{"formula": "amorphous Ga-Zn oxide (Ga:Zn = 5:1)", "case": "O atom (neighbours Ga at 1.83 Å (which has 4 O), Ga at 1.91 Å (4 O), Zn at 2.00 Å (5 O); 2.59 Å from the defect) at an O vacancy (charge 0; the missing O was bonded to 3 Ga; nearest metals Ga at 1.5 Å, Ga at 1.8 Å, Ga at 2.4 Å, Zn at 3.2 Å and Ga at 3.5 Å)", "xc": "LAK with a full core hole on r2SCAN geometries", "remark": "such values missed their lab check; a learned potential made the glass", "ΔE_onset (O K-edge XAS, relative to the same atom without the defect) [eV]": 0.07, "O K-edge absorption centroid shift relative to the same atom without the defect [eV]": -0.32}
{"formula": "amorphous In-Zn-O with In:Zn = 1:2", "case": "O atom (of a hydroxyl; neighbours Zn at 1.96 Å (which has 5 O), Zn at 2.02 Å (4 O), Zn at 2.03 Å (4 O); H at 0.968 Å; 0.97 Å from the defect) at interstitial H (charge +1; as a hydroxyl; nearest metals Zn at 2.5 Å, Zn at 2.6 Å, Zn at 2.6 Å, Zn at 2.7 Å and Zn at 2.9 Å)", "xc": "r2SCAN with a full core hole", "remark": "such values missed their lab check; a learned potential made the glass", "ΔE_onset (O K-edge XAS, relative to the same atom without the defect) [eV]": 1.60, "O K-edge absorption centroid shift relative to the same atom without the defect [eV]": 0.75}
{"formula": "amorphous Ga-Zn-O with Ga:Zn = 2:1", "case": "O atom (neighbours Ga at 1.87 Å (which has 4 O), Ga at 1.94 Å (4 O), Zn at 2.06 Å (3 O), Zn at 2.07 Å (5 O); 3.0 Å from the defect) at an O vacancy (charge 0; the missing O was bonded to 2 Ga and 1 Zn; nearest metals Zn at 1.3 Å, Ga at 1.6 Å, Ga at 2.8 Å, Ga at 3.2 Å and Ga at 3.5 Å)", "xc": "LAK with a full core hole on r2SCAN geometries", "remark": "such values missed their lab check; a learned potential made the glass; includes a lasting rearrangement of the glass", "ΔE_onset (O K-edge XAS, relative to the same atom without the defect) [eV]": 0.54, "O K-edge absorption centroid shift relative to the same atom without the defect [eV]": 0.08}
{"formula": "a-InGaZnO4 obtained at a quenching rate of 270 K ps⁻¹", "case": "O atom (of a hydroxyl; neighbours In at 2.16 Å (which has 6 O), In at 2.25 Å (6 O), Zn at 2.26 Å (5 O), Zn at 2.45 Å (5 O); H at 0.969 Å; 0.97 Å from the defect) at interstitial H (charge +1; as a hydroxyl; nearest metals In at 2.5 Å, Zn at 2.5 Å, Zn at 2.7 Å, Zn at 2.7 Å and In at 2.7 Å)", "xc": "r2SCAN with a full core hole", "remark": "such values missed their lab check; a learned potential made the glass", "ΔE_onset (O K-edge XAS, relative to the same atom without the defect) [eV]": 2.15, "O K-edge absorption centroid shift relative to the same atom without the defect [eV]": 0.90}